Simulation summary

Formula & Symmetry & Case & Method & Remark & Surface formation energy [J/m^2] \\
\hline
Ge$_4$Si$_3$C & P3m1 & (11$\bar{2}$0) slab, t$_{film}$ = 9.5 Å & PBE+rVV10L & doubtful: it includes the strain energy of another functional's geometry & 0.84 \\
rock-salt PbSe & Fm-3m & (001) surface, 18.6 Å film & LDA & doubtful: it includes the strain energy of another functional's geometry & 0.30 \\
PtCu & R$\bar{3}$m & (10$\bar{1}$1) slab, t$_{film}$ = 9.2 Å & MEAM (force field) & - & 1.68 \\
ordered AlP$_{0.6}$Sb$_{0.4}$ & R3m & (11$\bar{2}$0) slab, t$_{film}$ = 6.1 Å & PET-MAD-S 1.6 (machine-learned potential) & - & 0.74 \\
ordered Hg$_{0.6}$Zn$_{0.4}$Se$_{0.2}$Te$_{0.8}$ & R3m & (11$\bar{2}$0) slab, t$_{film}$ = 8.8 Å & LDA & doubtful: it includes the strain energy of another functional's geometry & 0.23 \\
Cd$_2$ZnS$_2$Se & Cm & (0 1 0) slab, t$_{film}$ = 6.0 Å & LDA & - & 0.54 \\
In$_3$PAsSb & Cm & (0 1 0) slab, t$_{film}$ = 8.7 Å & r²SCAN & - & 0.52 \\
Al$_2$Ge$_2$O$_7$ & C2/c & (0 0 1) slab, t$_{film}$ = 13.7 Å & PBEsol & - & 1.23 \\